DFT results

LaAuAs2 (P4/nmm) | DFT-PBE | magnetization M 0.00 Bohr magnetons per atom
SnRa₂K₄As₄ (Cmc2₁, no. 36) | r2SCAN+rVV10 | D_calc 4.32 g/cc | cohesive energy E_c 2.88 eV/atom
Al₄Co₈MoNb₃ (Pm-3m, no. 221) | DFT (r2SCAN) | D_calc 7.64 g/cc | energy above the convex hull of competing phases 7 meV/atom | cohesive energy E_c 5.22 eV/atom | Fermi-level density of states 0.17 per eV per atom
Cr₂S₃ (Pbcn, no. 60) | DFT (r2SCAN) | maximum local moment m_max 2.79 μB | μ_0M_s 0.84 T | min(E_non-FM) − E_FM 20 meV per magnetic atom; vs measured: Cr2S3 (β, R-3): ordered moment 1.36 μB (for Cr, 4.2 K, Cr II site)